Calculated properties

Calculations on gaseous SiCl2(SMe) (name: dichloro(methanethiolato)silicon) with binary-encounter-Bethe (BEB) theory on G0W0 levels//ωB97X-D3(BJ) (remark: not checked against measurements) yield a total cross section for ionization by electron impact at 70 eV of 17.0 Å², a total cross section for ionization by electron impact at 100 eV of 16.0 Å², a total cross section for ionization by electron impact at 200 eV of 12.1 Å², a total cross section for ionization by electron impact at 500 eV of 6.84 Å² and a total cross section for ionization by electron impact at 1000 eV of 4.08 Å².
With LDA, we obtain for polar orthorhombic (Pca21) HfO2 with Lu on 6.25% of the cation sites and compensating vacancies on 1.56% of the O sites ((111) film at -2% biaxial strain, one quasi-random Hf30Lu2O63 cell, uniform polarization reversal through the tetragonal structure) (remark: not checked against measurements) an energy barrier to polarisation reversal, ΔEb of 49.7 meV per formula unit, an energy of the switched state relative to the initial state, with the dopant sites unchanged of 11.0 meV per formula unit and a switched charge density along c divided by two (Ps) of 55.2 μC/cm².
Calculations on cleavage through a sheet of interstitial H in the (100) plane of Ir (space group Fm-3m) (27.08 H per nm² or 2 per primitive cell of the plane, neutral cell, cut between atomic planes 1.92 Å apart) with r²SCAN+rVV10 on r²SCAN geometries (remark: not checked against measurements; the guests by themselves already part the crystal) yield a change in unrelaxed cleavage energy per H atom with respect to the pristine crystal of -1.63 eV, an ideal cleavage strength (rigid separation, estimated at the opening where the r2SCAN stress peaks) of 2.43 GPa and a peak traction change Δσ_max/σ_max,0 relative to the pure crystal (estimated at the r²SCAN peak opening) of -95.2 %.
Calculations on Pb on Al's site in α-AlF3 (space group R-3c) with DD-RSH-CAM (remark: spin-orbit coupling matters here, and is left out; the host's gap may be too wide; this method missed its lab check) yield a charge-state transition level (1+/0) referenced to the VBM of 7.90 eV, a charge-state transition level (1+/0) under the CBM of 7.63 eV, a charge-state transition level (0/1−) referenced to the VBM of 8.54 eV and a charge-state transition level (0/1−) under the CBM of 6.98 eV.
With r²SCAN+rVV10, we obtain for the reaction S-S + HBr → S-Br + H-S of one molecule with one S-S bond in amorphous GeS2 (at one 2.06 Å bond picked as typical, with the attacked S bonded to 2 S, and the leaving S to 1 S and 1 Ge at an angle of 96° to the bond, before the molecule comes) (remark: a learned potential made the glass) a net atomic charge on the attacked S (Bader) of 0.02 e and a net atomic charge of the leaving S from Bader analysis of -0.35 e.
Calculations on a Sn-on-Te substitution in ZnTe (net charge -2 e) with r2SCAN yield a Sn displacement from the ideal lattice site of 0.01 Å.
With DD-PBE0 on HSE06 geometries, we obtain for the Y-Zr pair (Y_Hf–Zr_Hf) in polar orthorhombic HfO2 (space group Pca21) (charge 0, spin 1/2, about C1 symmetry, nucleus: Y with 7 O at 2.15 to 2.43 Å, part of the defect, 4.67 Å from the atom with the most spin) (remark: the electron may be partly the host's own) a net unpaired spin inside the atomic Voronoi polyhedron of 0.004 electrons.
Calculations on the reaction Si3H8* → SiH3SiH2SiH2* + H* on Si-terminated CoSi2(111) precovered with 3.6 CO per nm² (1.12 nm² cell) with RPBE//rev-vdW-DF2 (remark: the reactant is unbound in this method, so this means little) yield an activation barrier relative to the adsorbed reactant of 0.89 eV.